Calculations on InSbSe3 [R3m] (at 8 GPa) with optB88-vdW yield an average DOS within approximately ±0.2 eV of the Fermi level of 0.403 states/eV per atom.

Calculations on Si4Ge3C [P-43m] (+3% uniaxial strain along [111], other dimensions held) with GFN1-xTB (tight binding) yield an average DOS within approximately ±0.2 eV of the Fermi level of 0.126 states/eV per atom, an energy difference ΔE with respect to the unstrained lattice of 9.189 meV atom⁻¹ and a tension-positive uniaxial stress of 4.910 GPa.

With r2SCAN, we obtain for ZrTaNb2N4 [Pmm2] an average DOS within approximately ±0.2 eV of the Fermi level of 0.334 states/eV per atom.

With PBE, we obtain for L12 Pt3Ni (remark: not the ground state) an average DOS within approximately ±0.2 eV of the Fermi level of 1.669 states/eV per atom, a spin polarization near E_F of -41.91 % and a largest local magnetic moment (spin contribution) of 0.639 Bohr magnetons.

With revPBE, we obtain for aluminum [Fm-3m] (-1% uniaxial strain along [111]) an average DOS within approximately ±0.2 eV of the Fermi level of 0.383 states/eV per atom and an average electron speed at the Fermi level of 14.99 10⁵ m/s.

With PBE, we obtain for CuZr [Cm] (+2.4% biaxial strain in the (100) plane) an average DOS within approximately ±0.2 eV of the Fermi level of 0.978 states/eV per atom.

Calculations on A15 Mo3Al [Pm-3n] with PBEsol yield an average DOS within approximately ±0.2 eV of the Fermi level of 0.429 states/eV per atom.

With WC, we obtain for TiW [Cmmm] (+0.8% biaxial strain in the (010) plane) an average DOS within approximately ±0.2 eV of the Fermi level of 1.430 states/eV per atom and an average electron speed at the Fermi level of 3.915 10⁵ m/s.

With PBEsol, we obtain for rock-salt hafnium nitride [Fm-3m] (-1.5% biaxial strain in the (001) plane) an average DOS within approximately ±0.2 eV of the Fermi level of 0.293 states/eV per atom, an average electron speed at the Fermi level of 11.09 10⁵ m/s, an energy difference ΔE with respect to the unstrained lattice of 12.49 meV atom⁻¹ and an average in-plane normal stress (+ tensile, − compressive) of -12.10 GPa.

Calculations on TiBiFe2O6 [R3] (-1.6% uniaxial strain along [0001]) with PBEsol yield an average DOS within approximately ±0.2 eV of the Fermi level of 0.771 states/eV per atom, a largest local magnetic moment (spin contribution) of 3.520 Bohr magnetons, an energy difference ΔE with respect to the unstrained lattice of 1.102 meV atom⁻¹ and a tension-positive uniaxial stress of -1.746 GPa.

With revPBE, we obtain for Ta2Ir3Cu3 [P-4m2] (at 15 GPa) an average DOS within approximately ±0.2 eV of the Fermi level of 0.697 states/eV per atom.

With optB88-vdW, we obtain for fcc iridium [Fm-3m] an average DOS within approximately ±0.2 eV of the Fermi level of 0.972 states/eV per atom and an average electron speed at the Fermi level of 7.646 10⁵ m/s.

With PBE+D4, we obtain for ordered InTe0.6S0.4 [I4/mmm] an average DOS within approximately ±0.2 eV of the Fermi level of 0.385 states/eV per atom.

Calculations on Co5Pd2 [C2/m] with LDA yield an average DOS within approximately ±0.2 eV of the Fermi level of 1.072 states/eV per atom, a spin polarization near E_F of -67.02 % and a largest local magnetic moment (spin contribution) of 1.749 Bohr magnetons.

With PBE, we obtain for TaNbN [Cm] (-1.6% biaxial strain in the (001) plane) an average DOS within approximately ±0.2 eV of the Fermi level of 0.370 states/eV per atom, an energy difference ΔE with respect to the unstrained lattice of 9.329 meV atom⁻¹ and an average in-plane normal stress (+ tensile, − compressive) of -7.516 GPa.

Calculations on MoVC [P3m1] with LDA yield an average DOS within approximately ±0.2 eV of the Fermi level of 0.468 states/eV per atom and an average electron speed at the Fermi level of 4.759 10⁵ m/s.